DFT results

With DFT (LDA), we obtain for Al1 Ga2 In1 O6 [R3] an electron effective mass m* of 0.25 m0.

With WC, we obtain for Hf1 O8 Zr3 [Amm2] (at 5 GPa) an electron effective mass m* of 0.80 m0.

With GLLB-SC, we obtain for Bi3 Ge1 Sb1 Te7 [P3m1] (+2.4% biaxial strain in the (0001) plane) an electron effective mass m* of 0.14 m0.

With PBEsol+D3, we obtain for CdMg4SSe4 [Imm2] an electron effective mass m* of 0.19 m0.

Calculations on magnesium oxide (MgO) [P4$_2$/mnm] (-2% uniaxial strain along [001]) with LAK yield an electron effective mass m* of 0.38 m0.

With DFT (LDA), we obtain for Cs1 Ge3 P3 [Pmc2$_1$] an electron effective mass m* of 0.45 m0.

With DFT (LDA), we obtain for a nanosheet of Cu2 S2 Se2 W1 (+0.8% biaxial strain in its plane) an electron effective mass m* of 1.08 m0.

Calculations on Ge1 S4 Sn1 [P3m1] with r2SCAN+D3(BJ) yield an electron effective mass m* of 0.40 m0.

With DFT-r2SCAN, we obtain for Hg1 S1 Se1 Zn1 [P3m1] an electron effective mass m* of 0.07 m0.

Calculations on Li4TiCO6 [C2] with DFT-PBEsol (remark: doubtful) yield an electron effective mass m* of 7.14 m0.

Calculations on Ba2 O6 Sn1 Ti1 [Pmm2] (+1% biaxial strain in the (010) plane) with LAK yield an electron effective mass m* of 2.02 m0.

With DFT (LDA), we obtain for Ge1 N4 Si2 [R3m] (at 16 GPa) an electron effective mass m* of 0.37 m0.

Calculations on ScInGa2O6 [R3] (+1.5% shear strain between [1-100] and [11-20]) with DFT-PBEsol yield an electron effective mass m* of 0.29 m0.

With PW91, we obtain for SnGeSi2O8 [C2] an electron effective mass m* of 0.62 m0.

With DFT-PBEsol, we obtain for Mo1 O12 W3 [Pmm2] (+3% uniaxial strain along [001], other dimensions held) (remark: doubtful) an electron effective mass m* of 0.23 m0.

Calculations on β-Sn3N4 [P63/m] with LAK yield an electron effective mass m* of 0.12 m0.

Calculations on KLaTi2O6 [P4/mmm] (+3.6% shear strain between [100] and [001]) with DFT (LDA) yield an electron effective mass m* of 0.54 m0.

Calculations on Ga1 O3 Sc1 [R3m] with mBJ yield an electron effective mass m* of 0.41 m0.

Calculations on Bi1 Sb1 Te4 Tl2 [C2/m] with DFT-PBEsol (remark: doubtful: the gap is so narrow that the bands may be inverted) yield an electron effective mass m* of 0.09 m0.

Calculations on In2GaP3 [P3m1] (+0.5% biaxial strain in the (0001) plane) with GLLB-SC yield an electron effective mass m* of 0.11 m0.

With DFT-PBE, we obtain for O5 Sn1 W1 [I4mm] (remark: doubtful) an electron effective mass m* of 0.98 m0.

With DFT-PBEsol, we obtain for zinc blende gallium nitride [F$\bar{4}$3m] an electron effective mass m* of 0.16 m0. Measurements on it find an electron mass of 0.15 m_e (zincblende).

Calculations on InAlS3 [P63/mmc] with DFT (LDA) yield an electron effective mass m* of 0.15 m0.

With DFT-PBE, we obtain for Al1 Cu1 Se4 Zn2 [I$\bar{4}$2m] an electron effective mass m* of 0.10 m0.